According to sX-LDA, CdMgLi2Sb2 (P-4m2, #115) has a calculated electronic band gap of 1.30 eV.